First-principles data

Ru2Mn (P-3m1) by PBEsol+DMFT (remark: not the ground state) -> calculated band gap E<sub>g</sub> 0.0 eV
Ca<sub>2</sub>In (Pnma), (001) plane strained biaxially by +2%, remaining dimensions unchanged by DFT (r2SCAN) -> calculated band gap E<sub>g</sub> 0.0 eV
ordered Ba<sub>0.5</sub>Sr<sub>0.5</sub>O<sub>2</sub> (C2/m), at 8 GPa by GW (G₀W₀@HSE06) -> calculated band gap E<sub>g</sub> 5.1 eV
MnB<sub>4</sub> (manganese tetraboride) (Pnnm) by PBEsol+DMFT -> calculated band gap E<sub>g</sub> 0.0 eV